First-principles data

Calculations on molybdenum (uniaxially strained by -0.5% along [110]) with spline MEAM (force field) yield an energy relative to the unstrained cell of 0.339 meV/atom and a uniaxial stress, positive in tension of -1.369 GPa.

With EAM (force field), we obtain for tetragonal NiCu5Pt2 [No. 139] (+2% (100) biaxial strain, out-of-plane dimension fixed) an energy relative to the unstrained cell of 10.28 meV/atom and a mean in-plane stress, positive in tension of 6.511 GPa.

With PET-OMAD-S (machine-learned potential), we obtain for MgWRh2 [P4/mmm] (+1.5% biaxial strain in the (100) plane) an energy relative to the unstrained cell of 6.751 meV/atom and a mean in-plane stress, positive in tension of 4.677 GPa.

Calculations on monoclinic HfCaNa2Te4 [No. 10] (-0.8% (001) biaxial strain) with PET-OMAD-S (machine-learned potential) yield an energy relative to the unstrained cell of 0.737 meV/atom and a mean in-plane stress, positive in tension of -0.502 GPa.

With PBEsol, we obtain for orthorhombic AgCNS [No. 58] (-0.75% (001) biaxial strain) an energy relative to the unstrained cell of 0.183 meV/atom and a mean in-plane stress, positive in tension of -0.203 GPa.

Calculations on trigonal Zn2Mg2S3Se [No. 156] (ε = +2% along [11-20], all other strain components zero) with PET-OMat-S (machine-learned potential) yield an energy relative to the unstrained cell of 2.482 meV/atom and a uniaxial stress, positive in tension of 1.728 GPa.

With optB88-vdW, we obtain for orthorhombic cobalt phosphosulfide [No. 31] (uniaxially strained by -1% along [100]) an energy relative to the unstrained cell of 1.006 meV/atom and a uniaxial stress, positive in tension of -2.236 GPa.

With CHGNet 0.3.0 (machine-learned potential), we obtain for monoclinic Ag6AsPS8 [No. 6] (uniaxially strained by -2.4% along [100]) an energy relative to the unstrained cell of 0.279 meV/atom and a uniaxial stress, positive in tension of -0.306 GPa.

Calculations on orthorhombic Pd3Na2O4 [No. 71] (uniaxially strained by +1% along [001]) with MACE-MPA-0 (machine-learned potential) yield an energy relative to the unstrained cell of 0.519 meV/atom and a uniaxial stress, positive in tension of 1.304 GPa.

With r2SCAN, we obtain for monoclinic Al3GaPAs3 [No. 8] (-0.5% (010) biaxial strain) an energy relative to the unstrained cell of 0.587 meV/atom and a mean in-plane stress, positive in tension of -0.850 GPa.

Calculations on monoclinic AlBN2 [No. 6] (uniaxially strained by -1% along [100]) with rVV10 yield an energy relative to the unstrained cell of 0.698 meV/atom and a uniaxial stress, positive in tension of -2.289 GPa.

With BEEF-vdW, we obtain for rhombohedral AlPtSr2 [No. 160] (uniaxially strained by +2% along [11-20]) (remark: doubtful) an energy relative to the unstrained cell of 1.198 meV/atom.

Calculations on BaScLiSSe2 [Cmcm] (+1% biaxial strain in the (100) plane) with r²SCAN+D3(BJ)-ATM yield an energy relative to the unstrained cell of 1.607 meV/atom and a mean in-plane stress, positive in tension of 1.097 GPa.

With WC, we obtain for rhombohedral cesium hexachloroantimonate [No. 148] (-1.2% (0001) biaxial strain) an energy relative to the unstrained cell of 0.931 meV/atom and a mean in-plane stress, positive in tension of -0.137 GPa.

With LDA, we obtain for rhombohedral graphite (carbon) [No. 166] (-3.6% (0001) biaxial strain) an energy relative to the unstrained cell of 100.5 meV/atom and a mean in-plane stress, positive in tension of -56.67 GPa.

Calculations on rhombohedral B2PSb [No. 160] (uniaxially strained by +1% along [0001]) with LDA yield an energy relative to the unstrained cell of 1.389 meV/atom and a uniaxial stress, positive in tension of 3.030 GPa.

Calculations on cubic cuprous oxide [No. 224] (applied [110]–[001] shear of +3%) with LDA yield an energy relative to the unstrained cell of -0.202 meV/atom and a shear stress of -0.155 GPa.

With optB88-vdW, we obtain for trigonal Ga5InP5Sb [No. 156] (+2.4% (0001) biaxial strain) an energy relative to the unstrained cell of 12.08 meV/atom and a mean in-plane stress, positive in tension of 3.184 GPa.

Calculations on trigonal GaIn2Na3O6 [No. 162] (ε = +2% along [0001], all other strain components zero) with MACE-MPA-0 (machine-learned potential) yield an energy relative to the unstrained cell of 2.927 meV/atom and a uniaxial stress, positive in tension of 3.688 GPa.

Calculations on cubic boron arsenide [No. 216] (uniaxially strained by +1.5% along [001]) with PBEsol+D3 yield an energy relative to the unstrained cell of 2.285 meV/atom and a uniaxial stress, positive in tension of 3.531 GPa.

With GAM, we obtain for MgSe [P42/mnm] (+1.6% biaxial strain in the (100) plane) an energy relative to the unstrained cell of 3.336 meV/atom and a mean in-plane stress, positive in tension of 0.763 GPa.

With rev-vdW-DF2, we obtain for rhombohedral TeSe2 [No. 166] (uniaxially strained by +1.5% along [1-100]) an energy relative to the unstrained cell of 1.134 meV/atom and a uniaxial stress, positive in tension of 0.900 GPa.

Calculations on wurtzite cadmium sulfide [No. 186] (uniaxially strained by -1.5% along [1-100]) with Stillinger-Weber (force field) yield an energy relative to the unstrained cell of 1.855 meV/atom and a uniaxial stress, positive in tension of -1.596 GPa.

Calculations on orthorhombic gallium(II) sulfide [No. 58] (uniaxially strained by +1% along [100]) with r2SCAN yield an energy relative to the unstrained cell of 0.106 meV/atom and a uniaxial stress, positive in tension of 0.155 GPa.

Calculations on rhombohedral ordered AlP0.5Sb0.5 [No. 160] (-4.5% (10-10) biaxial strain, out-of-plane dimension fixed) with PBEsol yield an energy relative to the unstrained cell of 54.56 meV/atom and a mean in-plane stress, positive in tension of -8.434 GPa.

With r²SCAN+D3(BJ), we obtain for monoclinic Sn3S2Se4 [No. 8] (+1.5% (001) biaxial strain, out-of-plane dimension fixed) an energy relative to the unstrained cell of 3.117 meV/atom and a mean in-plane stress, positive in tension of 1.260 GPa.

Calculations on beta-erbium dihydride (+1% (110) biaxial strain) with SevenNet-0 (machine-learned potential) yield an energy relative to the unstrained cell of 0.876 meV/atom and a mean in-plane stress, positive in tension of 1.246 GPa.

With PBE0, we obtain for rhombohedral Ga5PAsSb3 [No. 160] (uniaxially strained by +0.5% along [11-20]) an energy relative to the unstrained cell of 0.239 meV/atom and a uniaxial stress, positive in tension of 0.583 GPa.

Calculations on monoclinic Hg2Zn3CdS5Se [No. 8] (+3.6% (001) biaxial strain) with PET-MAD-S 1.6+D3(BJ) (machine-learned potential) yield an energy relative to the unstrained cell of 19.50 meV/atom and a mean in-plane stress, positive in tension of 3.774 GPa.

Calculations on Sn2GeSi [P-4m2] (-1.5% biaxial strain in the (001) plane, other dimensions held) with PET-OMAD-S (machine-learned potential) yield an energy relative to the unstrained cell of 4.789 meV/atom and a mean in-plane stress, positive in tension of -1.897 GPa.

With PBEsol, we obtain for PdP2O6 [Pmna] (+3% uniaxial strain along [100]) an energy relative to the unstrained cell of 4.161 meV/atom and a uniaxial stress, positive in tension of 3.367 GPa.

Calculations on CaF2 [Fm-3m] (+2.25% shear strain between [110] and [001]) with LDA yield an energy relative to the unstrained cell of 0.843 meV/atom and a shear stress of 0.865 GPa.